Computed values

## BrLaO2Pb [I4mm, no. 107]
GGA-PBEsol results
volume per atom: 21.3 A^3/atom